First-principles data

## monoclinic ZrO2 (space group P21/c), F on O's site next to N on O's site, charge -1, spin 1/2, on the O site with 4 Zr at a mean 2.21 Å and the O site with 3 Zr at a mean 2.09 Å, about C1 symmetry, nucleus: Zr with 6 O at 2.10 to 2.30 Å and 1 F at 2.18 Å, with the most spin
r²SCAN on HSE06 geometries results
remark: hardly checked against measurements for such a metal; the orbital term is left out, and may be large; the isotropic part lacks core polarization; in a test radical the isotropic part was over 25% off the all-electron value
axial hyperfine parameter b of ⁹¹Zr (defined by A∥ = a + 2b): -8.52 MHz